First-principles data

r2SCAN+rVV10 predicts that CsUSeS (space group R3m, no. 160) has an electrons per atom (filled shells, Cs 5p) of 5.9, a band centre from the Fermi level (filled shells, Cs 5p) of -10.46 eV, an electrons per atom (filled shells, U 6d) of 2.1, an electrons per atom (filled shells, U 5f) of 3.1, a band centre from the Fermi level (filled shells, U 5f) of -0.74 eV and an electrons per atom (filled shells, Se 4p) of 4.7.

r2SCAN predicts that Y2Co4Ge3P (space group P4mm) has an electrons per atom (filled shells, Y 4d) of 2.2, a band centre from the Fermi level (filled shells, Y 4d) of -3.03 eV, an electrons per atom (filled shells, Co 3d) of 8.0, a band centre from the Fermi level (filled shells, Co 3d) of -1.96 eV, an electrons per atom (filled shells, Ge 4s) of 1.4 and a band centre from the Fermi level (filled shells, Ge 4s) of -9.53 eV.

r2SCAN predicts that La4AgGa (space group P4/mcc, no. 124) has an electrons per atom (filled shells, La 5d) of 2.3, a band centre from the Fermi level (filled shells, La 5d) of -0.93 eV, an electrons per atom (filled shells, La 4f) of 0.1, a band centre from the Fermi level (filled shells, La 4f) of -0.65 eV, an electrons per atom (filled shells, Ag 4d) of 9.8 and a band centre from the Fermi level (filled shells, Ag 4d) of -5.06 eV.

r2SCAN predicts that GdNiGeSi (space group Cmcm, no. 63) has an electrons per atom (filled shells, Gd 5d) of 2.3, a band centre from the Fermi level (filled shells, Gd 5d) of -2.99 eV, an electrons per atom (filled shells, Gd 4f) of 7.1, a band centre from the Fermi level (filled shells, Gd 4f) of -5.28 eV, an electrons per atom (filled shells, Ni 3d) of 8.9 and a band centre from the Fermi level (filled shells, Ni 3d) of -2.62 eV.